At the r²SCAN level, 119Sn Mössbauer spectroscopy of hexagonal NiPtZn3Sn2 (#194) shows a Sn Mössbauer isomer shift with respect to CaSnO3 or SnO2 of 1.74 mm/s, a Sn quadrupole splitting of 0.40 mm/s, a principal component of the electric field gradient at the tin site of -4.86 ×10²¹ V/m² and an asymmetry parameter of the electric field gradient at Sn of 0.00.
At the r²SCAN level, EuRu2As2 (I4/mmm) shows a color coordinate L* of 73, a CIE a* of 0.00, a colour coordinate b* of -1 and a chroma (C*_ab) of 1.
At the r²SCAN level, trigonal CaSnF6 (#149) shows a VB1–VB2 splitting of 0.00 eV.
According to r²SCAN, monoclinic Ag3IF2 (#12) has a mean Ag Bader volume of 20.8 Å^3, a mean I Bader volume of 38.4 Å^3 and a mean F Bader volume of 13.9 Å^3.
According to r²SCAN, Ag4ZnGa4 (I4/mmm) has a width of the hyperbolic region of 0.00 eV and an average interband dielectric loss factor ε″ over the 800–2500 nm band of 78.
At the r²SCAN level, orthorhombic Ba2LaCu4O8 (#65) shows a largest spin magnetic moment in an atom-centered sphere of 0.49 μB.
According to r²SCAN, orthorhombic KIO2F2 (#29) has a principal component of the electric field gradient at the potassium site of 1.30 ×10²¹ V/m², an asymmetry parameter of the electric field gradient at K of 0.41, an unsigned quadrupole coupling constant (QCC) of K of 1.90 MHz, a frequency of the uppermost K NQR line of 0.976 MHz, a principal component of the electric field gradient at the iodine site of -68.2 ×10²¹ V/m² and an asymmetry parameter of the electric field gradient at I of 0.89.
According to r²SCAN, RbBe2AsH2 (Cmcm) has an atomic volume of 17.1 Å3/atom.
According to HSE06, orthorhombic TlBr2Cl (#52) has a calculated E_g of 2.20 eV.
At the r²SCAN level, hexagonal Hf4AlAsN2 (#187) shows a plasma energy ħω_p of 3.33 eV, an RMS Fermi velocity of 4.74 ×10⁵ m/s, a ρλ of 21.7 ×10⁻¹⁶ Ω m², a min. plasma freq. of 2.79 eV, a max. plasma freq. of 3.57 eV and a resistivity scaling figure of merit ρλ for the best axis of 19.6 ×10⁻¹⁶ Ω m².
According to r²SCAN, tetragonal Ba2Au3Al4Sn (#115) has a number of 5p electrons per barium atom in filled states of 6.0, a Ba 5p-band center vs. E_F (occupied states) of -13.39 eV, a number of 5d electrons per gold atom in filled states of 9.6, an Au 5d-band center vs. E_F (occupied states) of -5.10 eV, a number of 3p electrons per aluminum atom in filled states of 2.4 and an Al 3p-band center vs. E_F (occupied states) of -2.86 eV.
According to r2SCAN+U, orthorhombic CuPdO3 (#65) has a mean Cu Bader volume of 10.1 Å^3, a mean Pd Bader volume of 11.3 Å^3 and a mean O Bader volume of 10.5 Å^3.